monoclinic Cd3 Te5 Zn2 (Cm) by HSE06 hybrid DFT -> cell volume per atom 32.7 A^3/atom